Calculated properties

Task: estimate the GGA-PBEsol result for Pb on the Nb site in NbTe₄ (niobium tetratelluride) [C2/c] (1 in 6).
Answer: energy of substitution 2.36 eV